Simulation summary

Crystal & Symmetry & Functional & Result \\
\hline
HfFeRhAl & F$\bar{4}$3m & SevenNet-l3i5 (machine-learned potential) & shear modulus (Hill average) 55.26 GPa; Young's modulus (Hill average) 152.3 GPa; elastic constant C11 260.2 GPa; elastic constant C12 182.3 GPa; elastic constant C44 69.86 GPa; Poisson's ratio (Hill average) 0.378 \\
RbKNaReO4 & I-4 & MACE-MPA-0 (machine-learned potential) & shear modulus (Hill average) 16.96 GPa; Young's modulus (Hill average) 43.73 GPa; elastic constant C11 76.25 GPa; elastic constant C12 15.68 GPa; elastic constant C13 22.41 GPa; elastic constant C33 44.21 GPa \\